First-principles data

compound; symmetry; case; functional; remark; result
Ge(001) with an overlayer of GeO2; -; "O atom (bonded to 2 Ge at 1.74 to 1.77 Å with an angle of 118°; 4.0 Å into the amorphous GeO2 from the interface) in a stack"; HSE06 ΔSCF; "atoms' shifts narrowly missed their lab check; one small model of the interface"; O 1s BE shift (reference: mean peak position inside the amorphous GeO2 film) -0.15 eV
SiClI3 → SiClI2 + I (gas phase); -; -; B2GP-PLYP-D3(BJ)//ωB97X-D3(BJ); not checked against measurements; D_0 2.88 eV
diffusion of the Mo self-interstitial along the coincidence interface of tetragonal MoSi2(110) with bcc Ta(110); -; domain matching at 3:7 surface unit cells, 24.7° twist, Ta carrying strains of 1.4% and -3.1%; DFT-PBEsol; "the same calculation in r2SCAN missed its lab check; an idealized interface; metastable, as the host can rebuild around the defect; the defect's lowest form includes an antisite, and might come apart"; defect segregation energy, E_seg, from the MoSi2 bulk to the boundary (negative for attraction) -3.73 eV
the reaction hfac* + HCOOH* → Hhfac* + HCOO* on Ir(111); -; Hhfac: hexafluoroacetylacetone (enol), hfac: hexafluoroacetylacetonate; rev-vdW-DF2; "this method missed its lab check; a lower minimum lies just before the saddle; the top lies below the separated reactants or products"; activation barrier with respect to the separately adsorbed reactants -0.07 eV
gaseous InMe(vinyl); -; name: methyl(vinyl)indium; CCSD(T)//ωB97X-D3(BJ); not checked against measurements; "ionisation energy (vertical) 6.92 eV; IE_ad 5.93 eV; VEA 0.99 eV; electron affinity E(optimized neutral) − E(optimized anion) 1.47 eV; anion VDE 1.74 eV"
reduced-density amorphous InGaZnO4 (ρ = 5.53 g cm⁻³); -; Ga atom (bonded to 4 O at 1.83 to 1.90 Å) (the 2nd highest in coupling of 4 such), pristine, quenched model 2; LAK on r²SCAN geometries; "such values missed their lab check; a learned potential made the glass"; C_Q (e²qQ/h) of ⁷¹Ga 19.9 MHz
Co; P63/mmc; open step along [1-100] on the (0001) surface, unreconstructed, one layer high, from the vicinal (11-28) surface with terraces 4.9 Å wide, mean of two alternating steps; DFT-PBEsol; -; "relaxation-induced lowering of the step energy E_step per repeat unit along the edge 81 meV; total coordination deficit per step period relative to the terraces (r_cut = 2.92 Å) 4; period along the step edge 4.25 Å; height of the surface step 1.98 Å"
Nb3B3C; Cmcm, no. 63; r2SCAN-relaxed structure, c < a < b; PBEsol + Boltzmann transport with a constant mean free path; not checked against measurements; "[ρ(B) − ρ(0)]/ρ(0) (orbital, B ⊥ J, mean of three axes, Bλ = 100 T nm) 4.0 %; [ρ(B) − ρ(0)]/ρ(0) (orbital, B ⊥ J, mean of three axes, Bλ = 1000 T nm) 90 %; longitudinal Lorentz-force magnetoresistance Δρ/ρ0 (three-axis mean, B × mean free path = 100 T nm) 2.1 %; longitudinal Lorentz-force magnetoresistance Δρ/ρ0 (three-axis mean, B × mean free path = 1000 T nm) 24 %"
amorphous In-Ga-O with In:Ga = 3:1; -; "O atom (bonded to 2 In and 1 Ga; 2.58 Å from the defect) at an O vacancy holding two H (charge +2; as one H on metal and a hydroxyl; the missing O was bonded to 2 In and 2 Ga; nearest metals Ga at 2.0 Å, In at 2.2 Å, Ga at 2.2 Å, In at 2.7 Å and Ga at 3.4 Å)"; DFT-r2SCAN; "not checked against measurements; a learned potential made the glass; without the cell's charged background, about 0.2 eV higher per unit of positive charge; with the core hole its sign may differ"; "initial-state O 1s core-level binding energy shift relative to the O average in the defect-free film 0.30 eV; initial-state O 1s core-level binding energy shift relative to the same atom in the defect-free structure 0.46 eV"
HfZrO4; Pc; vacancy of O next to interstitial H, an ordered alloy, in its lowest form at each charge; DFT-r2SCAN; not checked against measurements; "minimum principal component of the elastic dipole tensor, charge state -3, Fermi level at the valence band maximum (positive for expansion) -5.4 eV; elastic dipole P_mid (intermediate eigenvalue, positive for outward expansion of the crystal), charge -3, EF = VBM 8.5 eV; largest principal elastic dipole component, q = -3, Fermi level referenced to and set at the VBM (positive sign for lattice dilation) 15.3 eV"
Ni on the Co site at the Σ11 (113)[1-10] symmetric tilt grain boundary in fluorite CoSi2; -; substitutional at the most open Co site, one solute per 0.94 nm²; DFT-r2SCAN; not checked against measurements; solute binding energy relative to a substitutional site in bulk CoSi2, negative if bound 0.31 eV
gaseous GeCl3(NMe2); -; name: trichloro(dimethylamino)germane; B2GP-PLYP-D3(BJ)//ωB97X-D3(BJ); not checked against measurements; "ionisation energy (vertical) 9.19 eV; IE_ad 8.48 eV; electron affinity E(optimized neutral) − E(optimized anion) 1.31 eV; anion VDE 2.99 eV"
Al(CH3)2Cl adsorbed on CoAl(110) exposing both Al and Co atoms; -; -; RPBE//rev-vdW-DF2; "the same calculation in rev-vdW-DF2 missed its lab check; some starts fell apart, so it may be short-lived"; "adsorption energy E_ads (negative = bound) -0.54 eV; reaction energy to form it from solid aluminum and gaseous CH4, HCl and H2 -0.29 eV"
gas-phase reaction MoCpMe(CO)3 → MoCpMe(CO)2 + CO; -; -; ωB97M(2)//PBE0-D3(BJ); this method missed its lab check; DH_298 (bond dissociation enthalpy) 154.7 kJ mol⁻¹
bare Rh(111); -; "Co atom (in C6H5CoO; bonded to 6 C, and to 2 Rh of the surface) of the adsorbed product of the step CoCp(CO)2 → Co(C5H5)(CO)* + CO*, coverage 1.01 per nm²"; RPBE ΔSCF on r²SCAN+rVV10 geometries; "not checked against measurements; the product may have lower forms; less sure for a transition metal in a compound"; core-level Co 2p3/2 binding-energy shift (relative to Co bonded to 7 C in gaseous CoCp(CO)2, after adding the adsorbate-free surface's work function) -2.64 eV
Dy2O3 (dysprosium oxide); Ia-3, no. 206; Mo incorporated on the Dy sublattice, at the 8a Wyckoff position with 6 O nearest neighbours, average distance 2.28 Å; DFT-r2SCAN; -; "shortest Mo–O separation, defect charge +1 2.08 Å; displacement of Mo from the lattice site in charge state +1 0.00 Å; shortest Mo–O separation, defect charge 0 2.19 Å; displacement of Mo from the lattice site in charge state 0 0.00 Å; shortest Mo–O separation, defect charge -1 2.23 Å; displacement of Mo from the lattice site in charge state -1 0.15 Å"
amorphous SiO2 with a surface F density of 4.1 nm⁻²; -; reaction RuO4 → RuO4 (which only trades O with the surface, and is left with no bond to it), 1.45 nm² surface unit cell; optB88-vdW//r²SCAN+rVV10; "r2SCAN+rVV10 missed its lab check on barriers; one patch of a glass that a learned potential made; the slab has a lower form"; "ΔE‡ (from the adsorbed state) 2.37 eV; ETS relative to the separated reactants 1.77 eV"
Lu2Pd2Pb; P4/mbm, no. 127; r2SCAN-optimized geometry; PBEsol + Boltzmann transport with a constant relaxation time; the same calculation in r2SCAN missed its lab check on Hall coefficients for a constant mean free path; "ordinary low-field Hall coefficient RH for B ∥ a at 295 K (negative for electrons) 1.42 ×10⁻¹⁰ m³/C; 295 K low-field ordinary Hall coefficient (B along c, electrons negative, holes positive) 0.052 ×10⁻¹⁰ m³/C; orientationally averaged weak-field ordinary Hall coefficient at 295 K 0.962 ×10⁻¹⁰ m³/C"
gas-phase dissociation Rh(Me-amd)(C2H4) → Rh(Me-amd) + C2H4; -; Me-amd: N,N'-dimethylacetamidinato; PBE0-D3(BJ)//ωB97X-D3(BJ); "not checked against measurements; a ground state's spin is unsure"; D_0 2.07 eV
β-Si3N4(0001) slab terminated by 6.0 NH2 and 6.0 NH per square nanometer of surface; -; "N atom (in C2H7AlN; bonded to 2 H and Al; accepting 3 H bonds from N) of the adsorbed product of the step N-AlEt2* + NH3 → N-AlEt(NH2)* + C2H6 (earlier: AlEt3 monomer binds at N-H and loses Et as C2H6), surface concentration Γ = 0.67 nm⁻²"; r²SCAN ΔSCF on r²SCAN+rVV10 geometries; "not checked against measurements; the product may have lower forms"; "ΔBE(N 1s) vs. gas-phase NH3 (reference N bonded to 3 H) -3.80 eV; ΔBE_initial(N 1s) vs. N bonded to 3 H in NH3(g) -1.40 eV; screening contribution to the N 1s binding energy shift with respect to N bound to 3 H atoms in gaseous NH3 -2.40 eV"
2H polytype of WS2 (P63/mmc) with arsenic replacing 6.25% of the sulfur (2.3×10²¹ dopant atoms per cm³); -; layered crystal in bulk form, neutral dopant superlattice, r2SCAN+rVV10 cell parameters of the undoped host, SOC excluded; r²SCAN on r²SCAN+rVV10 geometries; the same calculation in HSE06 missed its lab check; "optical mass m_opt of the pristine host in the rigid-band approximation (RBA) at equivalent hole doping 0.852 mₑ; unscreened plasma frequency ħω_p (rigid-band model of the undoped host, same hole density) 1.93 eV"
the gas-phase ion-pair formation e⁻ + SnH(NH2)2 → Sn(NH2)2⁺ + H⁻ + e⁻; -; -; B2GP-PLYP-D3(BJ)//ωB97X-D3(BJ); not checked against measurements; thermochemical threshold at 0 K 8.85 eV
diamond cubic silicon; -; Au-N pair (Au_Si–N_Si), charge +1, spin 1/2, about C1 symmetry, nucleus: Si with 4 Si at 2.35 to 2.36 Å, 3.76 Å from the atom with the most spin; DD-PBE0 on HSE06 geometries; -; ∫(ρ↑ − ρ↓) dV over the atom's Voronoi cell 0.034 electrons
reaction Ru(C6H6)(chd)* → Ru(cyclo[CCHCHCHCHCH])(chd)* + H* on Ru(0001) precovered with 1.3 C6H6 per nm²; -; 1.59 nm² cell, chd: 1,3-cyclohexadiene; optB88-vdW//rev-vdW-DF2; "the same calculation in rev-vdW-DF2 missed its lab check on clean surfaces' barriers; the barrier may be too high, as the path starts above the reactants' lowest state"; "activation energy (Ea) relative to the adsorbed reactant state 0.63 eV; reverse activation barrier from the separately adsorbed products 2.90 eV"